Computed values

We ran PBE0-D3(BJ)//ωB97X-D3(BJ) on ZrFCl → ZrF + Cl (gas phase) (remark: not checked against measurements; a ground state's spin is unsure) and found that its dissociation energy at 0 K is 5.38 eV.
When an O atom (neighbours Ga at 1.94 Å (which has 5 O), Zn at 1.95 Å (4 O), In at 2.21 Å (5 O), In at 2.33 Å (4 O); 4.62 Å from the defect) at an O vacancy holding two H (charge +1; as one H on metal and a hydroxyl; the missing O was bonded to 1 In, 1 Ga and 1 Zn; nearest metals Ga at 1.7 Å, Zn at 2.0 Å, Zn at 2.9 Å, In at 3.0 Å and In at 3.6 Å) in amorphous InGaZnO4 with a low mass density of 5.24 g cm⁻³ is calculated with r²SCAN (remark: not checked against measurements; a learned potential made the glass), the one-third of the trace of the ¹⁷O hyperfine tensor is -61.5 MHz, the smallest-magnitude principal value of the ¹⁷O hyperfine tensor is -53.0 MHz, the intermediate-magnitude ¹⁷O A-tensor principal component is -53.1 MHz and the ¹⁷O hyperfine tensor eigenvalue of greatest magnitude is -78.5 MHz.
When an N dangling bond (backed by two Si) near the interface of Si3N4 on the polar faces of Al0.25Ga0.75N (1.8 Å into the amorphous Si3N4 from interface 2, the N face, (000-1), of Al0.25Ga0.75N against Si3N4, total charge 0, reaction: among the atoms of N• + H2, a step that breaks N-H and N-H and forms N-Si, N-H and Si-H) is calculated with LC-ωPBE + transition-state theory with a kT/h prefactor (remark: one path at one site in one model; a more direct path may be much lower; the dangling bond's spin starts on another atom; more than one step, with one saddle converged; not checked against measurements), the lg(kf/s⁻¹), ZPE-corrected, at 125 °C is -15.5 and the lg(kf/s⁻¹), ZPE-corrected, at 400 °C is -3.7.
We ran HSE06-D3(BJ)//r²SCAN+rVV10 on the reaction SiH2(g) + H* → SiH3* (insertion in a surface bond) at a surface Si atom on H-terminated Si0.5Ge0.5(001)-(2×1), pseudomorphically strained to Si (−2.0%) (2.36 nm² cell) (remark: not checked against measurements; a structure isn't fully relaxed; one random arrangement of the alloy) and found that its energy of reaction, from isolated reactants to product is -3.05 eV.
When an O atom (bonded to 2 In and 2 Zn; 3.52 Å from the defect) at an O vacancy holding one H (charge -1; as H on metal; the missing O was bonded to 1 In, 1 Ga and 2 Zn; nearest metals Zn at 1.9 Å, Ga at 1.9 Å, Zn at 2.4 Å, In at 3.2 Å and Ga at 3.4 Å) in amorphous 3:1:2 indium-gallium-zinc oxide is calculated with r²SCAN (remark: not checked against measurements; a learned potential made the glass; it may ionize in a larger cell; metals trap two of the electrons, and in HSE06 such forms are almost never as stable as charge +1; without the cell's charged background, about 0.2 eV higher per unit of positive charge; with the core hole its sign may differ), the initial-state O 1s binding energy relative to the average for oxygen in the defect-free film is 0.83 eV and the initial-state O 1s core-level binding energy shift relative to the same atom in the defect-free structure is 0.16 eV.
We ran RPBE//rev-vdW-DF2 on the CH adsorbate layer on the N termination of ε-TaN(10-11) (1.12 nm² cell) (remark: not checked against measurements; the surface itself rearranges) and found that its ΔEf per adsorbate at 11.6 nm^-2 vs. CH4(g) and H2(g), mean is 2.32 eV.
When S_O–F_i in α-quartz silica (charge 0, C1 symmetry) is calculated with RPBE at r²SCAN's lattice, the F–Si bond length at the defect is 1.626 Å.
We ran r²SCAN-D4//ωB97X-D3(BJ) on gaseous ZrCl3(OSiMe3) (name: trichloro(trimethylsiloxo)zirconium) (remark: not checked against measurements) and found that its vertical ionization energy is 9.90 eV, its adiabatic ionization energy is 9.33 eV, its EA (vertical) is 0.30 eV, its adiabatic electron affinity (EA_a) is 1.02 eV and its VDE of the anion is 1.91 eV.
When the oxygen interstitial (O_i) in the vicinity of the bixbyite In2O3(001)–amorphous Al2O3 interface (1.9 Å into the amorphous Al2O3 from interface 2, bonded to 2 Al + 1 In at charge +2, bonded to 4 Al at charge -2) is calculated with HSE (remark: one site in one model; a metastable level; the glass itself may hold the carrier; the defect moves or rebonds away from this site; its depth differs with its charge; this method missed its lab check), the Et − Ev (-1/-2), a-Al2O3 is 1.94 eV and the Ec − E(-1/-2), amorphous Al2O3 is 3.50 eV.
We ran r²SCAN on the asymmetric 48.6° grain boundary (2 -5 0)/(-14 -1 8) (Σ87) in CsCl-type RuAl (remark: not checked against measurements) and found that its GBE is 1.85 J/m2.
We ran transition-state theory on ωB97M(2)//PBE0-D3(BJ) on the gas-phase reaction AlH2(OiPr) → AlH2(OH) + propene (remark: not checked against measurements) and found that its log10 of the first-order rate coefficient at the high-pressure limit, in s⁻¹, at 200 °C is -15.2, its log10 of the first-order rate coefficient at the high-pressure limit, in s⁻¹, at 300 °C is -10.1 and its log10 of the first-order rate coefficient at the high-pressure limit, in s⁻¹, at 400 °C is -6.5.
When ZrO2 (Pca2₁) doped with Si at 3.12% of the cation sublattice (stress-free, one quasi-random Zr31SiO64 cell, uniform polarization reversal with the polar and spacer layers swapping roles) is calculated with DFT-LDA (remark: not checked against measurements), the ΔEsw (switching barrier) is 22.9 meV per formula unit, the total energy change on polarization reversal with the dopant configuration frozen is 0.1 meV per formula unit and the c-axis spontaneous polarization, half the polarization change on switching is 51.3 μC/cm².
When a Br atom (bonded to 3 Cu of the surface) of reacted BBr3 (split into BBr2 (on Cu) and Br (on Cu)) on bare Cu(111) (coverage 1.14 per nm²) is calculated with r²SCAN ΔSCF on r²SCAN+rVV10 geometries (remark: its lab check passed, but had no case like this; other products may be lower), the Br 3d5/2 core-level binding energy relative to EF (calibrated against one experimental peak) is 68.68 eV.
When the reaction Mo((CH3)3CN)(NH)* → Mo((CH3)3CNH)N* on Mo/N-terminated β-Mo2N(001) is calculated with harmonic transition-state theory on rev-vdW-DF2 (remark: this method missed its lab check on barriers), the lg(k_rev/s⁻¹) at 300 °C is -3.9.
When an ordered monolayer of the thiol C12H10S (R-SH → RS* + ½ H2, R = biphenyl-4-yl) on clean gold (111) surface (3.43 molecules per nm², 1 per cell) is calculated with rev-vdW-DF2 (remark: without the metal adatoms that real thiolates bind; without the herringbone reconstruction), the number of adsorbate–surface bonds averaged over the molecules is 2 per molecule and the mean bond length between adsorbate S and surface Au is 2.48 Å.
We ran RPBE//rev-vdW-DF2 on the reaction Ru(cymene)(tmm)* → Ru(cyclo[C(CH(CH3)2)CHCHC(CH2)CHCH])(tmm)* + H* on Ru(0001) precovered with 5.0 H per nm² (1.59 nm² cell, cymene: p-cymene, tmm: trimethylenemethane) (remark: the search may have missed a lower arrangement of the layer) and found that its ΔEa,app (covered − clean), with gas-phase reference states is 0.11 eV.
When Mo(111) with one Mo atom 5.2 Å below the surface replaced by Ga is calculated with rev-vdW-DF2 (remark: this method missed its lab check on pure metals), the E_subst for Ga replacing Mo, with μ(Ga) = E(GaH3, gas) − (3/2)E(H2, gas) and μ(Mo) = E(solid Mo) per atom is -1.15 eV.
We ran HSE06 (relaxed in HSE06) on holes self-trapped as a peroxide in the +2 charge state in amorphous indium zinc oxide (In:Zn atomic ratio 1:1) (on atoms within a few Å of an O site at the top of the valence band, originally bonded to Zn at 1.97 Å, Zn at 2.05 Å, In at 2.15 Å, In at 2.19 Å) (remark: a learned potential made the glass; not checked against measurements, and a related check on crystals missed; one site in one model; includes a lasting rearrangement of the glass; a lower form of another sort isn't counted) and found that its defect correlation energy U_eff is -1.03 eV.
We ran r²SCAN on an In atom (bonded to 6 O; 3.86 Å from the defect) at interstitial H (charge -1; as a hydroxyl; nearest metals Ga at 2.5 Å, Ga at 2.5 Å, Ga at 2.7 Å, Ga at 3.0 Å and Ga at 3.1 Å) in amorphous In-Ga oxide (In:Ga = 1:5) (remark: such values missed their lab check, which had only other elements; a learned potential made the glass; metals trap two of the electrons, and in HSE06 such forms are almost never as stable as charge +1; includes a lasting rearrangement of the glass) and found that its indium-115 quadrupolar coupling C_Q is 128 MHz and its asymmetry parameter η of the electric field gradient tensor is 0.88.
We ran r²SCAN+rVV10//rev-vdW-DF2 on the Ir(CH2CHCH2)(CO)3* + O* → Ir(CO)3* + CH2CH(CH2)O* step on the (211) surface of Ir (remark: this method puts whole depositions too far uphill) and found that its ΔrE for separately adsorbed species is -0.94 eV.
When gaseous Ti(NMe2)2(OH)2⁺ (doublet, cation of: bis(dimethylamido)dihydroxotitanium) is calculated with ωB97X-D3(BJ), the O–Ti–O angle is 125 deg.
When defect complex V_O + 2 H near the heterointerface of an amorphous HfO2 film on amorphous In3GaZn2O8 (0.1 Å into the amorphous HfO2 from interface 1) is calculated with r²SCAN (remark: one site in one model; the passivant doesn't stay bonded at the defect; this method missed its lab check), the equilibrium O-H bond length, charge state +4 is 0.973 Å, the O-H stretch harmonic vibrational frequency in the +4 charge state is 3608 cm⁻¹, the anharmonic ν̃(O–H) stretch, charge state +4 is 3417 cm⁻¹, the harmonic ν̃(O–D) for defect charge +4 is 2627 cm⁻¹ and the O-D local vibrational mode (LVM) frequency with anharmonic correction, charge state +4 is 2525 cm⁻¹.
When D022 VNi3 (#139) is calculated with HSE (remark: not checked against measurements; this method has a lower state, which isn't used), the total Fermi surface area, summed over both spins is 24.5 Å⁻², the ⟨vF⟩ is 5.26 ×10⁵ m/s and the density of states at the Fermi level is 0.344 states/(eV atom).
When the gas-phase ion-pair formation e⁻ + WOF2 → WOF⁺ + F⁻ + e⁻ is calculated with CCSD(T)//ωB97X-D3(BJ) (remark: not checked against measurements), the minimum energy thermochemically required for the reaction at 0 K is 11.58 eV.